First-principles data

GeSiO4 in Pc, (010) surface, 21.2 Å film / PBEsol / electron affinity χ 5.16 eV
ScCo$_{4}$Sn$_{2}$Ge$_{4}$ in I$\bar{4}$2m, (1 0 0) surface plane, thickness t = 9.7 Å / HSE06 (remark: doubtful: it includes the strain energy of another functional's geometry) / E$_{surf}$ 1.58 J/m2
Zr2Pd2InSb in I-42d, Ir substituting for Pd, 1 in 8 / PBEsol / substitutional energy 0.18 eV
Rb$_{2}$SrSnTe$_{4}$ in I$\bar{4}$2m / PBEsol / theoretical min. direct gap 1.041 eV
SrCo$_{3}$B$_{2}$ in P6/mmm, $\mathrm{Va_{Co}}^{×}$ center, periodic cell with 36 atoms / SG4 / density of states within about 0.4 eV of the Fermi energy 0.552 states/eV per atom
YRh$_{2}$Sn in P6$_{3}$/mmc / r2SCAN / density of states within about 0.2 eV of the Fermi energy 0.668 states/eV per atom
FeCu$_{4}$S$_{4}$ in I$\bar{4}$2m, $\mathrm{Sn_{Fe}}$ center, 1/4 substitution / HSE06 (remark: doubtful: it includes the strain energy of another functional's geometry) / substitutional energy 1.80 eV
TaNiAl$_{2}$ in P4/mmm, (1 1 0) surface plane, thickness t = 8.0 Å / LDA / vacuum work function 4.57 eV